First-principles data

La3AgAu [Cmcm] | DFT-r2SCAN | La 5d orbital occupancy per atom 2.2 | normalized first moment of the occupied La 5d projected density of states about EF -1.56 eV | La 4f orbital occupancy per atom 0.1 | normalized first moment of the occupied La 4f projected density of states about EF -1.42 eV | Ag 4d orbital occupancy per atom 9.7 | normalized first moment of the occupied Ag 4d projected density of states about EF -5.17 eV